Computed values

revPBE gives V12FeCoNi2 (Fm-3) a formation energy of -0.2 eV atom⁻¹.

PBE+D4 gives a (001) slab of AgCsCl2 (Cmcm, orthorhombic) (8.7 Å film) (remark: doubtful: it includes the strain energy of another functional's geometry) a surface energy σ of 0.2 J/m^2.

r²SCAN gives WO3 (P4/nmm) a lattice parameter a of 5.327 Å. Experimentally, it has a = 5.25, c = 3.915 Å (tetragonal, above 700 °C).

DFT-LDA gives a 2D slab of rhombohedral MoS2 (2 layers) a theoretical minimum direct energy gap of 1.719 eV.

GGA-PBEsol predicts that the point defect Cl_S in MnS (R-3m, rhombohedral) (1 in 14) (remark: doubtful) has a M_tot per cell of 0.001 Bohr magnetons and a maximum atom-resolved spin moment of 3.852 Bohr magnetons.

DFT-LDA gives Ni2Co2Rh (Immm, orthorhombic) a theoretical band gap of 0.0 eV.

PW91 predicts that AgNa3Sb4Se7S (Cm, monoclinic) (remark: doubtful: it includes the strain energy of another functional's geometry) has a formation energy of -0.6 eV atom⁻¹.

GGA-PBE gives Sn4S4SeTe3 (Cm, monoclinic) a N(E) within ~0.4 eV of EF of 0.230 states/eV per atom.

GGA-PBEsol gives the point defect Bi_Pb in TiZrPb2O6 (P4mm, tetragonal) (1 in 6) a lattice parameter a of 5.650 Å, a c lattice constant of 4.251 Å, an average nearest-neighbor distance at the 4-coordinate dopant site of 2.336 Å and a volumetric strain based on volume per atom of 0.290 %.

PW91 predicts that a (100) slab of Pb3S2Se (C2/m, monoclinic) (19.3 Å film) (remark: doubtful: it includes the strain energy of another functional's geometry) has a surface energy σ of 0.4 J/m^2.

MS2 gives Hf2CN (P4/mmm) (remark: doubtful) a N(E) within ~0.4 eV of EF of 0.217 states/eV per atom and an excess enthalpy over a mechanical mixture of Fm-3m HfC and Fm-3m HfN of -58.53 meV atom⁻¹.

GGA-PBE gives epsilon-TaN (P-62m, hexagonal) a N(E) within ~0.2 eV of EF of 0.092 states/eV per atom.

GGA-PBE gives a (110) slab of thortveitite (Sc2Si2O7) (10.2 Å film) an EA of 3.1 eV.

GGA-PBE predicts that Zr6P2O (C2/m, monoclinic) has a N(E) within ~0.4 eV of EF of 0.605 states/eV per atom.

GGA-PBE predicts that a (10-10) slab of AlZrN2 (P-3m1, trigonal) (10.4 Å film) has a work function φ of 3.3 eV.

GGA-PBE gives a (11-20) slab of NbBSi2 (R3m, rhombohedral) (7.8 Å film) a work function φ of 4.3 eV.

PET-OMAD-S+D3(BJ) (machine-learned potential) predicts that Ga2InPAs2 (P3m1, trigonal) has a volume per atom of 23 A^3/atom.

PBE+D3 gives a (10-10) slab of wurtzite SiC (13.4 Å film, hydrogen-capped) a valence band maximum below the vacuum level of 4.9 eV.

HSEsol gives a (010) slab of Sc2InBN4 (Cm, monoclinic) (5.2 Å film) (remark: doubtful: the cells may differ in a second way, such as a distortion that only some of them made, so their differences needn't come from the stated change) an EA of 3.0 eV.

GGA-PBEsol gives HgCd2F6 (Immm, orthorhombic) (remark: doubtful) a reciprocal of the direction-averaged inverse hole effective mass of 5.823 m₀.

GGA-PBEsol predicts that the point defect Ga_Al (site 1 of 2) in Al2Ru4NbTi (P4/mmm, tetragonal) (1 in 8) has a ΔE_sub of 0.5 eV.

GFN1-xTB (tight binding) gives PtSSe (P3m1, trigonal) a N(E) within ~0.4 eV of EF of 0.285 states/eV per atom.

MACE-MPA-0 (machine-learned potential) gives As substituting for Se in PbCdSeTe (R3m) (1 in 7) a ΔE_sub of 1.3 eV.

GGA-PBEsol gives SrBaS3 (I41md, tetragonal) (remark: doubtful) an effective mass of electrons of 0.60 m₀.

PET-OMat-S (machine-learned potential) predicts that the neutral point defect H_i in wurtzite GaN (under +2% of biaxial strain in the (0001) plane, 36-atom cell, Ga-rich) has a defect formation enthalpy ΔHf of 1.4 eV.

MS2 predicts that a (11-20) slab of TaTiSi2 (P-6m2, hexagonal) (4.4 Å film) (remark: doubtful: it includes the strain energy of another functional's geometry) has a surface energy σ of 2.1 J/m^2.

GGA-PBE predicts that B substituting for C (site 2 of 2) in Si3C2 (R-3m) (1 in 16) has a ΔE_sub of 0.4 eV.

MACE-MPA-0 (machine-learned potential) predicts that a neutral Ge interstitial in Ge3Si3N8 (P-6) (28-atom cell, from the pure elements) has a defect formation enthalpy ΔHf of 3.9 eV.

GGA-PBE predicts that the neutral point defect Ti_Mo in MoTiC (P3m1, trigonal) (27-atom cell) has an average outward displacement of the defect's nearest neighbors of 0.008 Å and a largest displacement of a host atom of 0.019 Å.

GGA-PBE gives YScAl2N4 (R-3m) a reciprocal of the direction-averaged inverse hole effective mass of 0.459 m₀.

PET-OMat-S (machine-learned potential) predicts that HgZnBiBr (P3m1) has a volume per atom of 35 A^3/atom.

r²SCAN predicts that a (100) slab of Ca2Rb4CsAs3 (I4/mmm, tetragonal) (10.9 Å film) has an EA of 1.7 eV.